Simulation summary

When rhombohedral HgMg4S5 (space group R-3m, no. 166) is calculated with GGA-PBEsol, the median optical transition energy E_med is 5.626 eV. When trigonal CaCsSbCl6 (space group P312, no. 149) is calculated with revTPSS, the median optical transition energy E_med is 7.478 eV. When rhombohedral GeCl3 (space group R-3, no. 148) (at a pressure of 3 GPa) is calculated with G0W0+BSE, the median optical transition energy E_med is 10.82 eV. We ran r²SCAN on monoclinic SrN6 (space group P21/m, no. 11) ([100] axis strained uniaxially by +0.5%) and found that its median optical transition energy E_med is 6.174 eV, its strain energy Es is 0.037 meV atom⁻¹ and its uniaxial tensile stress (negative in compression) is 0.360 GPa. When monoclinic Ru2LiNaS6 (space group C2, no. 5) is calculated with GGA-PBEsol, the median optical transition energy E_med is 2.115 eV. We ran G0W0+BSE on orthorhombic TlRb2PO4 (space group Imm2, no. 44) and found that its median optical transition energy E_med is 8.890 eV. When orthorhombic Li4K2SbAs (space group Pmm2, no. 25) (+1.5% (001) biaxial strain) is calculated with r²SCAN, the median optical transition energy E_med is 3.957 eV, the strain energy Es is 1.271 meV atom⁻¹ and the average in-plane normal stress (+ tensile, − compressive) is 0.695 GPa. When monoclinic AlInCl6 (space group C2, no. 5) (uniaxial [100] strain of +1.5%, laterally clamped) is calculated with EV93, the median optical transition energy E_med is 9.791 eV. We ran GGA-PBEsol on Sr2CaAsPO8 (space group R3m) and found that its median optical transition energy E_med is 10.39 eV. We ran r²SCAN on hexagonal La2RbCsO4 (space group P-6m2, no. 187) ([1-100] axis strained uniaxially by -1%) and found that its median optical transition energy E_med is 8.991 eV, its strain energy Es is 0.880 meV atom⁻¹ and its uniaxial tensile stress (negative in compression) is -1.286 GPa. When B3 MgSe (+1.5% (001) biaxial strain) is calculated with mTASK, the median optical transition energy E_med is 9.338 eV. When orthorhombic Ga2Se3 (space group Pnma, no. 62) is calculated with mBEEF, the median optical transition energy E_med is 5.612 eV. We ran HSE12 on Hg4Se3S (space group Cc) and found that its median optical transition energy E_med is 5.273 eV. We ran r²SCAN on CdAlF5 (space group Immm) and found that its median optical transition energy E_med is 16.14 eV. We ran MN15-L on hexagonal N (space group P63/mmc, no. 194) and found that its median optical transition energy E_med is 12.05 eV. When monoclinic HgCa2O2I2 (space group C2/m, no. 12) is calculated with GGA-PBEsol, the median optical transition energy E_med is 5.959 eV. We ran GGA-PBEsol on AgInOS (space group P21/c) and found that its median optical transition energy E_med is 4.273 eV. When SnNb2O6 (space group C2/c) is calculated with r²SCAN, the median optical transition energy E_med is 5.856 eV. When rhombohedral SiNH6F (space group R3m, no. 160) (at a pressure of 2 GPa) is calculated with HSE06+BSE, the median optical transition energy E_med is 8.720 eV. When orthorhombic InS (space group Pnnm, no. 58) is calculated with TASK, the median optical transition energy E_med is 5.574 eV. We ran r²SCAN+D3(BJ) on triclinic WSBr4 (space group P-1, no. 2) (at the lattice parameters of WSCl4) and found that its median optical transition energy E_med is 3.440 eV. We ran mTASK on β-Mg2P2O7 (space group C2/m) and found that its median optical transition energy E_med is 17.08 eV. We ran mBJ on tetragonal Y2SiCrO8 (space group I-4, no. 82) and found that its median optical transition energy E_med is 5.764 eV. When tetragonal TiZrSr2O6 (space group P4/mmm, no. 123) is calculated with r²SCAN, the median optical transition energy E_med is 7.615 eV.